Simulation summary

HSE06+D3 predicts that ScSbSe3 (P21/m) has a calculated band gap of 1.2 eV.
HSE06 gives Ir8Mg (I4/mmm) a calculated band gap of 0.0 eV.
HSE06 gives the (111) surface of Mg2Ca6N (Fm-3m) (slab thickness = 5.9 Å) a calculated band gap of 0.0 eV.
r2SCAN predicts that the (010) surface of HgAg2GeSeTe3 (Cm) (slab thickness = 8.9 Å) has a calculated band gap of 1.2 eV.
HSE12 gives the (110) surface of GaZn2Au (P4/mmm) (slab thickness = 7.4 Å) a calculated band gap of 0.0 eV.
HSE12s predicts that the (110) surface of PbCO2Cl (C2/m) (4.1 Å film) has a calculated band gap of 4.7 eV.
r2SCAN gives the (10-10) surface of Au2Cu3In (P-62m) (17.0 Å film) a calculated band gap of 0.0 eV.
HSE06 gives the (010) surface of RuBa2O2Se2 (C2/m) (slab thickness = 6.0 Å) a calculated band gap of 0.0 eV.
optB88-vdW predicts that the (110) surface of Zn2PdTi (F-43m) (slab thickness = 6.5 Å) has a calculated band gap of 0.0 eV.
BEEF-vdW gives Ga3NiAg2La3 (P-62m) a calculated band gap of 0.0 eV.
r2SCAN gives the (101) surface of Mn5VTa4 (P4/mmm) (slab thickness = 5.9 Å) a calculated band gap of 0.0 eV.
r2SCAN predicts that the (11-20) surface of VCoSi (P63mc) (3.9 Å film) has a calculated band gap of 0.0 eV.
HISS gives a (010)-oriented film of WSi2C3 (thickness ≈ 14 Å, indices referred to the ordered cell) a calculated band gap of 0.0 eV.
r2SCAN predicts that Ba2TiSe4 (I4/mmm) (remark: doubtful: the cell's symmetry or starting geometry may have kept it from a lower structure) has a calculated band gap of 0.0 eV.
HSE06 predicts that a (001)-oriented film of Ir6TiMg5 (approx. thickness: 13 Å, orientation: {110} (parent cubic basis)) has a calculated band gap of 0.0 eV.
HISS predicts that GeSbTe3 (R-3) has a calculated band gap of 0.8 eV.